Simulation summary

* bare (110) face of tantalum, reaction HfCl4 → HfCl2* + Cl* + Cl* (in which further bonds part too), in-plane cell area 1.23 nm², pressure of the gas 10 Pa: transition-state theory on rev-vdW-DF2//r2SCAN+rVV10 (remark: this method missed its lab check on sticking probabilities; a higher saddle may lie on the way) log10 of the reaction probability per collision (250 °C) 0.0
* amorphous InGaZnO_x (In/Ga/Zn molar ratio 4/1/1), O atom (bonded to 3 In and 1 Zn at 2.07 to 2.34 Å), pristine, quenched model 4: HSE06 on r2SCAN geometries (remark: such values missed their lab check; a learned potential made the glass; the sign means little, as η is near 1) quadrupole coupling C_Q of ¹⁷O 3.79 MHz
* single H atom inserted into amorphous Ta36Si14N50, in one cell, at the most stable site, with nearby atoms Ta 1.83, Ta 1.90, N 2.24 Å away, without zero-point energy: r²SCAN (remark: not checked against measurements; a learned potential made the glass) solution energy at the most stable site (per atom, from H2 gas) -0.59 eV
* freestanding HfO2 membrane with (001) faces and 6 cation layers, derived from the monoclinic P21/c polymorph, clean surface, 1×2 supercell: PBEsol on r2SCAN+rVV10 geometries (remark: not checked against measurements) surface energy (mean of both faces) 1.59 J/m², energy relative to the bulk monoclinic (P21/c) phase 436.7 meV per cation, magnitude of the difference between its faces' vacuum levels 0.00 eV
* orthorhombic nickel monosilicide in Pnma, N at a vacancy trap on the Ni sublattice, N adjacent to 3 Si and 1 Ni: RPBE on rescaled r2SCAN geometries (remark: not checked against measurements) binding energy of interstitial N to the vacancy (positive if they attract, without zero-point energy) 1.81 eV, binding energy of interstitial N to the vacancy (positive if they attract, with zero-point energy from r2SCAN) 1.81 eV
* V_O filled by one H in amorphous In-Ga-O, In:Ga = 1:2, defect charge 0, H bridging two Ga at 1.70 and 1.76 Å, H to nearest O 2.37 Å: r²SCAN (remark: a learned potential made the glass) Bader charge of H -0.52 e
* N2H4* → 2 NH2* on NH-precovered Mo(110) (7.1 NH/nm²), simulation cell of 1.12 nm² in the surface plane: r2SCAN+rVV10//rev-vdW-DF2 (remark: not checked against measurements; the layer has a lower arrangement that the search missed; the search may have missed a lower arrangement of the layer) reaction energy (each species adsorbed separately) -3.13 eV
* zinc-blende GaAs in F-43m, As on Ga's site next to a vacancy of Ga, in its lowest form at each charge: r²SCAN lowest principal value of the elastic dipole (positive if it expands the crystal) (charge -2, Fermi level at the valence band top) -5.1 eV, middle principal value of the elastic dipole (positive if it expands the crystal) (charge -2, Fermi level at the valence band top) -3.8 eV, highest principal value of the elastic dipole (positive if it expands the crystal) (charge -2, Fermi level at the valence band top) -3.4 eV
* orthorhombic Lu3Ni2Ge3 in Cmcm, r²SCAN geometry, a < b < c setting: r2SCAN with spin–orbit coupling ballistic conductance per area (across the (001) plane) 0.193 ×10¹⁵ S/m², ballistic conductance per area (across the (100) plane) 0.319 ×10¹⁵ S/m², ballistic conductance per area (across the (010) plane) 0.256 ×10¹⁵ S/m², ballistic conductance per area (across the (110) plane) 0.308 ×10¹⁵ S/m², ballistic conductance per area (across the (101) plane) 0.308 ×10¹⁵ S/m², ballistic conductance per area (across the (011) plane) 0.233 ×10¹⁵ S/m²
* wurtzite-structure AlN containing 16.7 at.% magnesium and 16.7 at.% germanium relative to total cations, stress-free, Al32Mg8Ge8N48 SQS supercell, one configuration: LDA (remark: the same calculation in r2SCAN+rVV10 missed its lab check) optical permittivity perpendicular to c 4.72, optical permittivity along c 4.94
* gas-phase reaction SiH3OCH3 → SiHOCH3 + H2: rev-vdW-DF2//PBE0-D3(BJ) (remark: not checked against measurements) reaction enthalpy at 298 K 160.9 kJ/mol
* hydroxylated α-cristobalite SiO2(101) with 4.9 single silanols per nm², reaction Hf-O-H* + SiCl4 → Hf-O-SiCl3* + HCl (next cycle's ligand exchange; following O-H* + HfCl4 → O-HfCl3* + HCl and then O-HfCl3* + H2O → O-HfCl2(OH)* + HCl and then O-HfCl2(OH)* + H2O → O-HfCl(OH)2* + HCl and then O-HfCl(OH)2* + H2O → O-Hf(OH)3* + HCl; the grafted Hf is bonded to one O and one OH of the surface), 1.63 nm² slab cell: ωB97M-V//r2SCAN+rVV10 (remark: r2SCAN+rVV10 missed its lab check on barriers) activation barrier (from an intermediate) 1.20 eV, transition-state energy (relative to the separated reactants) -0.24 eV, reverse barrier (from an intermediate) 1.16 eV, overall barrier (largest rise from any state to a later one, desorption included) 1.20 eV
* (100) silicon with a 2×1 dimer reconstruction and every dimer atom singly H-terminated, etch step (*O)2(*SiH)SiF + HF(g) + H2O(g) → (*O)(*SiH)SiF2 + *OH + H2O(g) (HF breaking the Si-O back bond, with H2O as the proton's relay; O inserted in two of its back bonds), periodic slab with a lateral area of 1.18 nm²: r2SCAN+rVV10 (remark: its k-points omit Γ, so the gap may be too wide) highest occupied level of the slab (before the step, relative to vacuum) -5.54 eV, lowest unoccupied level of the slab (before the step, relative to vacuum) -3.76 eV, highest occupied level of the slab (after the step, with any gaseous product gone, relative to vacuum) -5.47 eV, lowest unoccupied level of the slab (after the step, with any gaseous product gone, relative to vacuum) -3.62 eV
* homogeneous gas-phase protolytic reaction between MoO2Br2 and HCl producing MoO2BrCl and HBr: ωB97X-D3(BJ) reaction entropy at 298 K and 1 bar 7.5 J/(mol K), zero-point contribution to the reaction enthalpy -0.7 kJ/mol
* dangling bond on nitrogen bridging two silicon atoms, with hydrogen introduced, near the interface of a Si3N4 film on (001)-oriented Si, 3.1 angstroms inside the Si3N4 (amorphous) from interface 1: HISS (remark: one site in one model; a lower structure may be missing; not checked against measurements) passivation reaction energy (negative if exothermic) exchanging atoms with H2 molecules (Fermi level at mid-gap of Si) -1.96 eV
* single Cu adatom on the W(211) surface: r2SCAN+rVV10 (remark: this method missed its lab check on metal adatoms; the program warned about an electronic state; the slab's magnetism may be an artefact) adsorption energy from the free atom (negative if bound) -4.311 eV
* Mn at the Ru(0001)/TiN(111) coincidence interface with N-terminated TiN, Γ = 1/1.01 atoms/nm², 16:13 interface supercell, twisted by 13.9°, TiN lattice strained 0.3% and 0.3%: GGA-PBEsol (remark: the same calculation in r2SCAN missed its lab check; an idealized interface, with no sites tried inside the TiN) Rice-Wang change in the work of separation per solute atom (negative if embrittling) (solute on the TiN fracture surface) -0.47 eV
* removal of one oxygen atom from an isolated PtO2 molecule to leave PtO: ωB97M-V//ωB97X-D3(BJ) (remark: not checked against measurements; unsure, as CCSD(T) disagrees) bond dissociation energy at 0 K 4.34 eV
* gas-phase dissociative electron attachment e⁻ + GaMe2(OAc) → GaMe2 + OAc⁻: PBE0-D3(BJ)//ωB97X-D3(BJ) (remark: not checked against measurements) thermochemical threshold energy at 0 K 1.77 eV
* orthorhombic disilicon dinitride oxide in Cmc2_1, (N(O) + V(O)) complex, q = +1, point group Cs: RPBE at r2SCAN's lattice (remark: the structure may be metastable in r2SCAN) mean distance from N to 2 Si neighbours (for the defect's N) 1.625 Å
* a-Ga-Zn-O (cation ratio Ga:Zn = 2:1), O atom (bonded to 2 Ga and 1 Zn; 3.91 Å from the defect) at interstitial H (charge +1; as a hydroxyl; nearest metals Ga at 2.4 Å, Ga at 2.5 Å, Zn at 2.8 Å, Zn at 2.9 Å and Zn at 3.3 Å): LAK on r2SCAN geometries (remark: such values missed their lab check; a learned potential made the glass; includes a lasting rearrangement of the glass) quadrupole coupling C_Q of ¹⁷O 5.48 MHz
* silicon-rich amorphous SiN:H network in which H makes up 13% of the atoms (Si52N56H16 cell), reaction Si-N + H2O → Si-OH + H-N of one molecule with one Si-N bond, lowest-lying among such bonds considered: PBE0-D3(BJ) on r2SCAN+rVV10 geometries (remark: the same calculation in r2SCAN+rVV10 missed its lab check on reaction energies; the glass is a bond-switching model; includes a lasting rearrangement of the glass) reaction energy (from the free gas and the empty glass, negative if favourable) -1.26 eV
* a free-standing (111) film of 5 cation layers cut from monoclinic (P21/c) ZrO2, with 5 H2O taken up on each face per 49 Å² cell: LDA on r2SCAN+rVV10 geometries (remark: the same calculation in r2SCAN+rVV10 missed its lab check) surface energy (mean of both faces, relative to the crystal and free H2O at 0 K) -0.94 J/m², energy change from the bare film (per H2O taken up, negative if favorable) -1.516 eV
* amorphous InGaZnO_x (In/Ga/Zn molar ratio 2/1/2), O atom (neighbours Ga at 1.78 Å (which has 4 O), Ga at 1.85 Å (4 O), In at 2.16 Å (6 O); 2.92 Å from the defect) at an O vacancy (charge +2; the missing O was bonded to 1 In and 2 Ga; nearest metals Ga at 2.6 Å, In at 2.7 Å, Ga at 2.8 Å, Zn at 3.3 Å and Ga at 3.3 Å): r2SCAN with half a core hole (remark: such values missed their lab check; a learned potential made the glass) shift of the onset of the O K-edge absorption (relative to the same atom without the defect) -0.41 eV, shift of the centroid of the O K-edge absorption (relative to the same atom without the defect) -0.20 eV